{"formula": "Rh8CdZn7Sb8", "sg": "Fm-3m", "case": "(111) surface", "xc": "r2SCAN", "adsorption energy of intact H2 (r²SCAN) [eV]": -0.45}
{"formula": "cobalt zinc gallium germanide Co2ZnGa4Ge", "sg": "P2", "case": "(111) slab", "xc": "r2SCAN", "adsorption energy of intact H2 (r²SCAN) [eV]": -0.65}
{"formula": "hollandite-type BaTi6O12", "sg": "I4/m", "case": "(100) slab", "xc": "r2SCAN", "adsorption energy of intact H2 (r²SCAN) [eV]": -0.11}
{"formula": "radium nickel carbide RaNiC2", "sg": "P4/nmm", "case": "(100) slab", "xc": "r2SCAN", "adsorption energy of intact H2 (r²SCAN) [eV]": -0.11}